Within r²SCAN, an In atom (bonded to 5 O; 3.68 Å from the defect) at interstitial H (charge -1; as H on metal; nearest metals Ga at 1.6 Å, Zn at 2.0 Å, Zn at 2.4 Å, Ga at 3.1 Å and Zn at 3.1 Å) in a-InGaZnO4 (cooling rate 3 K/ps) (remark: not checked against measurements; a learned potential made the glass; usually not the lowest form at this charge; without the cell's charged background, about 0.2 eV higher per unit of positive charge; with the core hole its sign may differ) is found to have an In 1s binding energy shift in the initial-state approximation, relative to the In mean in the pristine film of 0.56 eV and an initial-state chemical shift of the In 1s XPS binding energy from the same atom's defect-free value of 0.07 eV.